DFT results

Compound; Case; Theory; Remark; Result
wurtzite AlN with Hf on 6.25% of the cation sites and compensating vacancies on 2.08% of the cation sites; stress-free, one quasi-random Al44Hf3N48 cell, single domain; r2SCAN+rVV10; not checked against measurements; "e33 piezoelectric coefficient 1.71 C m⁻²; e31 piezoelectric coefficient -0.57 C m⁻²; e15 piezoelectric coefficient -0.32 C m⁻²; e31,f -1.15 C m⁻²"
wurtzite Ga0.75Sc0.25N with Al on 25% of the cation sites; stress-free, one quasi-random Ga24Sc12Al12N48 cell, single domain; DFT-LDA; not checked against measurements; "e33 piezoelectric coefficient 1.87 C m⁻²; e31 piezoelectric coefficient -0.62 C m⁻²; e15 piezoelectric coefficient -0.30 C m⁻²; e31,f -1.54 C m⁻²"
wurtzite-structure AlN containing 8.33 at.% beryllium and 8.33 at.% tin relative to total cations; 0 GPa, Al40Be4Sn4N48 quasirandom supercell, single configuration, one polar domain; r²SCAN; not checked against measurements; "e33 piezoelectric coefficient 1.54 C m⁻²; e31 piezoelectric coefficient -0.57 C m⁻²; e15 piezoelectric coefficient -0.29 C m⁻²; e31,f -1.03 C m⁻²"
Ti-alloyed polar Pca2₁ Hf0.5Zr0.5O2 with Ti on 6.25% of cation sites; ε_biax = -3%, (001) film, one Hf15Zr15Ti2O64 SQS, monodomain, axes: 1 long, 3 along P (P = 0 in fluorite); DFT-LDA; "not checked against measurements; functionals disagree widely"; e33 piezoelectric coefficient -0.61 C m⁻²
Ce-alloyed polar Pca2₁ Hf0.5Zr0.5O2 with Ce on 9.38% of cation sites; cell and ions relaxed to zero stress, single Zr15Hf14Ce3O64 SQS cell, single-domain state, 1 along the long axis, 3 along P measured from the fluorite phase; r2SCAN+rVV10; not checked against measurements; "e33 piezoelectric coefficient -1.65 C m⁻²; e31 piezoelectric coefficient -1.52 C m⁻²; e32 piezoelectric coefficient -1.59 C m⁻²; e15 piezoelectric coefficient -0.19 C m⁻²; e24 piezoelectric coefficient 0.69 C m⁻²"
wurtzite ZnO with Mg on 66.7% of the cation sites; (0001) film at -2% biaxial strain, one quasi-random Mg32Zn16O48 cell, single domain; DFT-LDA; not checked against measurements; "e33 piezoelectric coefficient 1.32 C m⁻²; e31 piezoelectric coefficient -0.74 C m⁻²; e15 piezoelectric coefficient -0.56 C m⁻²; e31,f -1.40 C m⁻²"
wurtzite AlN with In on 8.33% of the cation sites; (0001) film at -1% biaxial strain, one quasi-random Al44In4N48 cell, single domain; r2SCAN+rVV10; not checked against measurements; "e33 piezoelectric coefficient 1.27 C m⁻²; e31 piezoelectric coefficient -0.66 C m⁻²; e15 piezoelectric coefficient -0.41 C m⁻²; e31,f -1.00 C m⁻²"
Y-doped wurtzite Ga0.75Sc0.25N with Y on 8.33% of cation sites; 0 GPa, Ga32Sc12Y4N48 quasirandom supercell, single configuration, one polar domain; r2SCAN+rVV10; not checked against measurements; "e33 piezoelectric coefficient 1.94 C m⁻²; e31 piezoelectric coefficient -0.57 C m⁻²; e15 piezoelectric coefficient -0.30 C m⁻²; e31,f -1.61 C m⁻²"
wurtzite GaN with Ca on 12.5% of the cation sites and Ti on 12.5% of the cation sites; stress-free, one quasi-random Ga36Ca6Ti6N48 cell, single domain; GGA-PBEsol; not checked against measurements; "e33 piezoelectric coefficient 1.13 C m⁻²; e31 piezoelectric coefficient -0.37 C m⁻²; e15 piezoelectric coefficient -0.26 C m⁻²; e31,f -0.83 C m⁻²"
La-doped wurtzite GaN with La on 8.33% of cation sites; single-domain (0001) epitaxial film, +2% biaxial strain, alloy modeled by one Ga44La4N48 SQS; GGA-PBEsol; not checked against measurements; "e33 piezoelectric coefficient 1.18 C m⁻²; e31 piezoelectric coefficient -0.30 C m⁻²; e15 piezoelectric coefficient -0.23 C m⁻²; e31,f -0.66 C m⁻²"
Hf0.5Zr0.5O2 (polar orthorhombic Pca2₁) doped with Be on 3.12% of the cation sublattice and charge-balanced by vacancies on 1.56% of O sites; ε_biax = -2%, (001) film, one Zr16Hf15BeO63 SQS, monodomain, axes: 1 long, 3 along P (P = 0 in fluorite); r²SCAN; "not checked against measurements; functionals disagree widely"; e33 piezoelectric coefficient -0.70 C m⁻²
ZrO2 (polar orthorhombic Pca2₁) doped with Y on 18.8% of the cation sublattice and charge-balanced by vacancies on 4.69% of O sites; cell and ions relaxed to zero stress, single Zr26Y6O61 SQS cell, single-domain state, 1 along the long axis, 3 along P measured from the fluorite phase; r²SCAN; "not checked against measurements; the polar phase is strongly distorted; a more distorted form of the stress-free polar phase is lower"; "e33 piezoelectric coefficient 0.01 C m⁻²; e31 piezoelectric coefficient 0.47 C m⁻²; e32 piezoelectric coefficient -0.29 C m⁻²; e15 piezoelectric coefficient 0.19 C m⁻²; e24 piezoelectric coefficient 0.80 C m⁻²"
wurtzite Al0.75Sc0.25N with Ga on 16.7% of the cation sites; (0001) film at -3% biaxial strain, one quasi-random Al28Sc12Ga8N48 cell, single domain; r²SCAN; not checked against measurements; "e33 piezoelectric coefficient 1.14 C m⁻²; e31 piezoelectric coefficient -0.75 C m⁻²; e15 piezoelectric coefficient -0.49 C m⁻²; e31,f -1.20 C m⁻²"
Hf0.5Zr0.5O2 (polar orthorhombic Pca2₁) doped with Zn on 3.12% of the cation sublattice and charge-balanced by vacancies on 1.56% of O sites; cell and ions relaxed to zero stress, single Zr16Hf15ZnO63 SQS cell, single-domain state, 1 along the long axis, 3 along P measured from the fluorite phase; r²SCAN; not checked against measurements; "e33 piezoelectric coefficient -1.22 C m⁻²; e31 piezoelectric coefficient -1.78 C m⁻²; e32 piezoelectric coefficient -1.65 C m⁻²; e15 piezoelectric coefficient -0.26 C m⁻²; e24 piezoelectric coefficient 0.64 C m⁻²"
In-doped wurtzite AlN with In on 33.3% of cation sites; single-domain (0001) epitaxial film, +3% biaxial strain, alloy modeled by one Al32In16N48 SQS; r²SCAN; not checked against measurements; "e33 piezoelectric coefficient 1.81 C m⁻²; e31 piezoelectric coefficient -0.39 C m⁻²; e15 piezoelectric coefficient -0.19 C m⁻²; e31,f -1.05 C m⁻²"
ZrO2 (polar orthorhombic Pca2₁) doped with La on 6.25% of the cation sublattice and charge-balanced by vacancies on 1.56% of O sites; ε_biax = +2%, (111) film, one Zr30La2O63 SQS, monodomain, axes: 1 long, 3 along P (P = 0 in fluorite); GGA-PBEsol; not checked against measurements; "e33 piezoelectric coefficient -1.69 C m⁻²; e31 piezoelectric coefficient -2.65 C m⁻²; e32 piezoelectric coefficient -2.36 C m⁻²; e15 piezoelectric coefficient -0.41 C m⁻²; e24 piezoelectric coefficient 0.77 C m⁻²"